DFT results

Formula	Symmetry	System	Functional	Remark	Result
MgTlO₆Br	#149	-	PBEsol	-	density of states within about 0.2 eV of the Fermi energy 0.488 states/eV per atom; shear modulus (VRH average) 42.92 GPa; polycrystalline Young's modulus (Hill) 114.8 GPa; c11 215.0 GPa; c12 100.3 GPa; c13 68.92 GPa
IrCu	#141	-	HSE06	-	density of states within about 0.2 eV of the Fermi energy 0.542 states/eV per atom; ⟨vF⟩ 3.938 10⁵ m/s
HfPtNi₂	#123	at the lattice parameters of HfPtPd₂	MS2	-	density of states within about 0.2 eV of the Fermi energy 0.277 states/eV per atom; ⟨vF⟩ 2.466 10⁵ m/s; highest spin magnetic moment among all atomic sites 0.000 μB
WN	Pnma	-	OFR2	-	density of states within about 0.2 eV of the Fermi energy 0.432 states/eV per atom; energy relative to the WC-type phase -101.0 meV per atom
B33 NiTi	-	(001)-plane biaxial strain: -0.5%	r2SCAN	-	density of states within about 0.2 eV of the Fermi energy 0.488 states/eV per atom; ⟨vF⟩ 2.675 10⁵ m/s; strain-induced change in total energy 0.332 meV per atom; average of the two in-plane principal stresses (tension taken as positive) -0.950 GPa
Y₃As₂	#166	-	HSE06	-	density of states within about 0.2 eV of the Fermi energy 0.647 states/eV per atom
Pb₂TiNbO₆	#123	(001)-plane biaxial strain: +1%	HISS	-	density of states within about 0.2 eV of the Fermi energy 0.203 states/eV per atom; strain-induced change in total energy 3.042 meV per atom; average of the two in-plane principal stresses (tension taken as positive) 3.878 GPa
Ga₃Al₂N₃Sb₂	#160	-	LDA	doubtful	density of states within about 0.2 eV of the Fermi energy 0.214 states/eV per atom
ordered Rb₀.₅Na₀.₅O₃	#12	-	HSE06	-	density of states within about 0.2 eV of the Fermi energy 0.783 states/eV per atom
Cd₅SSe₃Te	#160	-	r2SCAN+SOC	-	density of states within about 0.2 eV of the Fermi energy 0.104 states/eV per atom
Mn₄Pt₃Ni	#123	-	LDA (VWN)	-	density of states within about 0.2 eV of the Fermi energy 0.610 states/eV per atom; near-EF spin polarization -25.74 %; highest spin magnetic moment among all atomic sites 3.702 μB
Pd₅SnGe	#123	-	optB88-vdW	-	density of states within about 0.2 eV of the Fermi energy 0.183 states/eV per atom
tetragonal diplatinum silicide	-	[110]–[001] shear strain: +5.4%	optB88-vdW	-	density of states within about 0.2 eV of the Fermi energy 0.246 states/eV per atom; ⟨vF⟩ 10.81 10⁵ m/s; strain-induced change in total energy 6.595 meV per atom; tangential stress 2.344 GPa
CsNaCd₂Sb₂	#164	-	WC	-	density of states within about 0.2 eV of the Fermi energy 0.078 states/eV per atom
LaNiGa3	I4mm	-	AM05	-	density of states within about 0.2 eV of the Fermi energy 0.496 states/eV per atom
CaCuSi₃	#107	at the lattice parameters of CaPtSi₃	PBEsol	-	density of states within about 0.2 eV of the Fermi energy 0.210 states/eV per atom; ħω_p (directional average) 5.582 eV; basal-plane Drude plasma energy ħω_p 6.572 eV; c-axis Drude plasma frequency 2.660 eV; directionally averaged resistivity–mean free path product 17.27 10⁻¹⁶ Ω m²; product of resistivity and electron mean free path in the ab plane 12.94 10⁻¹⁶ Ω m²
MgPtPd₂	#123	(001)-plane biaxial strain: -2%	vdW-DF-cx	-	density of states within about 0.2 eV of the Fermi energy 0.981 states/eV per atom; ⟨vF⟩ 3.798 10⁵ m/s; average of the two in-plane principal stresses (tension taken as positive) -3.115 GPa
Ca2CdNSb	P4/mmm	on the lattice of Ca2ZnNSb	r2SCAN	-	density of states within about 0.2 eV of the Fermi energy 0.045 states/eV per atom
TaAu	Pmmn	-	MS-PBEl	-	density of states within about 0.2 eV of the Fermi energy 0.475 states/eV per atom; ⟨vF⟩ 4.325 10⁵ m/s
Ta₄Au	#69	(010)-plane biaxial strain: -3%	r2SCAN	-	density of states within about 0.2 eV of the Fermi energy 0.849 states/eV per atom; strain-induced change in total energy 33.83 meV per atom; average of the two in-plane principal stresses (tension taken as positive) -10.13 GPa
CrMn₂Ga	#225	(001)-plane biaxial strain: +2.4%	PBEsol	doubtful	density of states within about 0.2 eV of the Fermi energy 0.856 states/eV per atom; ⟨vF⟩ 1.936 10⁵ m/s; near-EF spin polarization -81.58 %; highest spin magnetic moment among all atomic sites 1.020 μB; strain-induced change in total energy 11.46 meV per atom; average of the two in-plane principal stresses (tension taken as positive) 6.330 GPa
LaYCo	Immm	-	PBEsol	doubtful: the average over energy may be far from the value at the Fermi level itself, and can even change the other way	density of states within about 0.2 eV of the Fermi energy 0.941 states/eV per atom
Nb5In	P4/mmm	-	PBEsol	-	density of states within about 0.2 eV of the Fermi energy 0.773 states/eV per atom
Zr₄TiIn	#123	-	PBEsol	-	density of states within about 0.2 eV of the Fermi energy 1.155 states/eV per atom; shear modulus (VRH average) 35.53 GPa; polycrystalline Young's modulus (Hill) 95.39 GPa; c11 160.4 GPa; c12 51.49 GPa; c13 87.50 GPa